DFT results

Q: What does BEEF-vdW give for the (110) surface of Zr2TiAu (P4/mmm) (4.4 Å film)?
A: The DOS near EF (about ±0.2 eV) is 1.511 states/eV per atom.

Task: estimate the optB86b-vdW result for Cu7Zn (Fm-3m).
Answer: DOS near EF (about ±0.4 eV) 0.287 states/eV per atom

Q: What does HSE06+D3(BJ) give for a 2D slab of alpha-triniobium octabromide (2 layers)?
A: The workfunction is 4.55 eV.

Q: What does HSE03 give for the (11-20) surface of TiV2C2 (R-3m) (7.3 Å film)?
A: The computed Eg is 0.00 eV.

Q: What does DFT (PBEsol) give for ScFe4P2 (P42/mnm)?
A: The DOS near EF (about ±0.4 eV) is 0.973 states/eV per atom, the spin polarization ratio near the Fermi energy is -6.37 % and the maximum local spin moment is 0.659 μB.

Task: estimate the DFT (PBEsol) result for perovskite samarium scandate.
Answer: maximum local spin moment 4.929 μB

Task: estimate the r2SCAN meta-GGA result for BiIn3Se6 (P21/m).
Answer: a-axis length 11.28 Å, cell parameter along the b axis 4.059 Å and c-axis length 13.35 Å

Task: estimate the r2SCAN meta-GGA result for the (110) surface of Y5RuIr4 (P4/mmm) (4.8 Å film).
Answer: mean nearest-neighbor separation 2.736 Å, geometric slab thickness excluding atomic radii 2.758 Å and minimum nearest-neighbour distance 2.593 Å

Q: What does r2SCAN meta-GGA give for ordered CaZn0.5Cd0.5As0.25P0.75 (Pm) (remark: doubtful)?
A: The direction-averaged hole mass mh (harmonic mean) is 0.798 m_0.

Q: What does DFT (PBEsol) give for a platinum dopant on a palladium site (site 3 of 4) in TiPd9Al2 (P4/mmm) (1 in 36)?
A: The DOS near EF (about ±0.4 eV) is 0.617 states/eV per atom.

Q: What does r2SCAN meta-GGA give for the (10-10) surface of AgAl5 (P-3m1) (9.9 Å film)?
A: The mean nearest-neighbor separation is 2.715 Å, the geometric slab thickness excluding atomic radii is 9.125 Å and the minimum nearest-neighbour distance is 2.663 Å.

Q: What does MACE-MPA-0 (machine-learned potential) give for Ta5Ni8 (R-3m)?
A: The Hill shear modulus is 71.68 GPa, the modulus of elasticity (Hill average) is 191.5 GPa, the elastic constant C11 is 330.6 GPa, the elastic constant C12 is 156.6 GPa, the elastic constant C13 is 119.0 GPa and the elastic constant C33 is 305.2 GPa.

Task: estimate the PBEsol+DMFT result for a lead dopant on an aluminum site in L21 MnFe2Al (1 in 8) (remark: not the ground state).
Answer: largest lasting magnetic moment of any d shell in the paramagnetic regime 2.499 μB and largest instantaneous d-electron local moment 2.910 μB

Task: estimate the PET-OMat-S (machine-learned potential) result for the (100) surface of Y4InSe3 (I4/mmm) (14.5 Å film).
Answer: surface energy γ 0.46 J/m^2

Task: estimate the r2SCAN meta-GGA result for Zr2TaNb2VN2 (I4mm).
Answer: ΔHf -0.95 eV per atom

Task: estimate the r2SCAN meta-GGA result for a neutral oxygen vacancy (next to 2 Ni and 1 Ta) in NiTaO4 (I41md) (36-atom cell).
Answer: computed occupied-unoccupied gap 0.000 eV